First-principles data

| formula | symmetry | system | theory | calculated maximum bandgap in the neighbourhood of the Fermi energy [eV] | calculated HOMO-LUMO energy gap ΔEHL [eV] |
|---|---|---|---|---|---|
| monoclinic Sc₂TaNbO₈ | P2, monoclinic | - | r2SCANh | 4.962 | 4.962 |
| LaSi2TaO8 | I-4m2 | neutral Si vacancy (site 2 of 2), 48-atom cell | DFT-PBEsol | 2.225 | 2.225 |